Calculated properties

When Mn5PtC2 in Immm is calculated with GGA-PBEsol, the energy of formation is -0.1 eV/atom.

We ran PET-OMat-S+D3(BJ) (machine-learned potential) on Sb₆SeTe₈ in C2/m and found that its energy of formation is -0.1 eV/atom.